Calculations on lutetium tungstate (space group Pbcn) with r2SCAN yield a modulus of elasticity in shear of 20 GPa and a Young modulus of 50 GPa.
Calculations on Ag16Sn7WSe16S8 (space group Pm) with r²SCAN+rVV10 yield a modulus of elasticity in shear of 9 GPa and a Young modulus of 25 GPa.
With r2SCAN, we obtain for ScIrIn5 (space group P4/mmm) a modulus of elasticity in shear of 34 GPa and a Young modulus of 89 GPa.
With r2SCAN, we obtain for CaTi5O11 (space group Pnma) a modulus of elasticity in shear of 74 GPa and a Young modulus of 194 GPa.
With r2SCAN, we obtain for Cd16FeSi15N32 (space group P1) a modulus of elasticity in shear of 84 GPa and a Young modulus of 219 GPa.
Calculations on Ca2RhSi2 (space group C2/m) with r2SCAN yield a modulus of elasticity in shear of 46 GPa and a Young modulus of 112 GPa.
Calculations on weberite-type Pr3NbO7 with r2SCAN yield a modulus of elasticity in shear of 76 GPa and a Young modulus of 193 GPa.
Calculations on AgIn2PSe2 (space group I-4m2) with r²SCAN+rVV10 yield a modulus of elasticity in shear of 17 GPa and a Young modulus of 46 GPa.